gaseous Fe(CO)3(NH3)⁻ (doublet, anion of: amminetricarbonyliron) was studied in ωB97X-D3(BJ), where its zero-point energy equals 1.670 eV.
A carbon substitutional on nitrogen next to a carbon substitutional on nitrogen in Si₂N₂O (disilicon dinitride oxide) (Cmc2₁) (charge +1, spin 1/2, about C1 symmetry, nucleus: Si with 1 O at 1.61 Å, 2 N at 1.72 Å and 1 C at 1.87 Å, 1.87 Å from the atom with the most spin) was studied in r2SCAN on HSE06 geometries (remark: this charge is never the stable one), where its net spin on the atom (in its Voronoi cell) equals 0.000 electrons.
the gas-phase reaction WO2HBr → WO2 + HBr was studied in transition-state theory on ωB97M-V//PBE0-D3(BJ) (remark: not checked against measurements; the saddle lies below the separated products; spin-contaminated), where its log10 of the high-pressure rate constant in s⁻¹ (200 °C) equals -23.8, its log10 of the high-pressure rate constant in s⁻¹ (300 °C) equals -16.7 and its log10 of the high-pressure rate constant in s⁻¹ (400 °C) equals -11.8.
One Kr atom in amorphous sp²-bonded BN was studied in PBE0-D3(BJ) on r2SCAN+rVV10 geometries (remark: not checked against measurements; the glass is a bond-switching model), where its barrier to permeation (highest point of the easiest path through the glass, relative to the free gas, median over 5 cells) equals 4.63 eV and its barrier to diffusion (highest point of the easiest path through the glass, relative to the lowest site, median over 5 cells) equals 4.83 eV.
the H-transfer step from adsorbed WHCl₅ to the W(110) surface, WHCl₅* → WCl₅* + H* was studied in RPBE//rev-vdW-DF2 (remark: a pose with a barely broken bond is lower; the saddle is mainly another motion than the bond's breaking), where its activation barrier from the adsorbed reactant equals 0.03 eV.
the reaction Al(CH3O)I* → Al(CH3O)* + I* on Al-terminated Al3Ta(110) was studied in RPBE//rev-vdW-DF2 (remark: this method puts whole depositions too far uphill), where its reaction energy (each species adsorbed separately) equals 0.65 eV.
Within HISS, an O vacancy with added H near the interface of SiO2 on 4H-SiC(11-20) (d_int = 0.6 Å (in a-SiO₂, from interface #1)) (remark: one site in one model; one charge is only metastable; the passivant doesn't stay bonded at the defect; the same calculation in HSE06 missed its lab check) is found to have a transition level above valence band of 4H-SiC (+3/+2) of -0.24 eV, a transition level above valence band of 4H-SiC (+3/+1) of -0.44 eV and a transition level above valence band of 4H-SiC (+2/+1) of -0.63 eV.
A titanium substitutional on aluminum next to interstitial hydrogen in AlN (aluminum nitride) (charge state 0, Cs symmetry) was studied in HSE06 at r2SCAN's lattice, where its bond length H-Ti (at the defect) equals 1.713 Å.
Within HSE06 on r2SCAN geometries, an O atom (bonded to 1 In, 1 Ga and 1 Zn at 1.84 to 2.14 Å) in In-Ga-Zn oxide (amorphous, 2:2:1 metal atomic ratio) (melt-quench model no. 5, without defects) (remark: such values missed their lab check; a learned potential made the glass) is found to have a quadrupole coupling C_Q of ¹⁷O of 4.16 MHz.
Within r2SCAN meta-GGA, a Ga atom (bonded to 4 O; 2.90 Å from the defect) at an O vacancy (charge +2; the missing O was bonded to 1 Ga and 2 Zn; nearest metals Zn at 2.6 Å, Zn at 2.8 Å, Zn at 2.9 Å, Ga at 2.9 Å and Ga at 3.5 Å) in am-InGaZnO₄ (remark: not checked against measurements; a learned potential made the glass; without the cell's charged background, about 0.2 eV higher per unit of positive charge; with the core hole its sign may differ) is found to have an initial-state Ga 1s binding-energy shift (relative to its element's mean in the defect-free film) of 0.52 eV and an initial-state Ga 1s binding-energy shift (relative to the same atom without the defect) of 0.56 eV.
A (100) slab of TiO₂ (titanium dioxide) (P4₂/mnm) (rutile phase, relaxed 1×1 slab, thickness 18.4 Å, interlayer spacing at the cut 0.50 Å, O termination on both faces, O at a depth of 1.77 Å from the outermost atom) was studied in r2SCAN meta-GGA, where its outward displacement from the bulk site equals 0.07 Å, its lateral displacement from the bulk site equals 0.19 Å, its Bader charge equals -1.20 e and its shortest O-Ti distance equals 1.851 Å.
Within HSE06-D3(BJ)//r2SCAN+rVV10 with a CCSD(T) cluster correction, the etch step (*Ge)2(*SiH)GeH + CF3(g) → (*Ge)2(*SiH)Ge• + CHF3(g) (CF3• taking H) on Si0.5Ge0.5(100)-(2×1), with one H on each dimer atom (1.22 nm² cell) (remark: not checked against measurements; one random arrangement of the alloy) is found to have an adsorption energy before reaction (negative if bound) of -0.14 eV, a reaction energy (from the separated reactants to the separated products) of -1.59 eV, a reaction energy (from the separated reactants to the adsorbed products, before desorption) of -1.75 eV and a desorption energy of the gaseous product of 0.16 eV.